- wurtzite GaN in P63mc, Fe on Ga's site next to a vacancy of Ga, net spin 3 μB at charge +1 and 2 μB at charge 0: DD-r²SCAN (remark: the spin is unsure; may be a broken-symmetry spin state) transition level above valence band (+1/0) 1.04 eV, transition level below conduction band (+1/0) 2.65 eV
- rhombohedral AlLaO3, As interstitial: DD-RSH-CAM (remark: a lower state may be missing; r2SCAN misplaces the host's 4f levels; the host's gap may be too wide; this method missed its lab check) transition level above valence band (+3/+1) 3.25 eV, transition level below conduction band (+3/+1) 3.17 eV, transition level above valence band (+1/-1) 4.66 eV, transition level below conduction band (+1/-1) 1.76 eV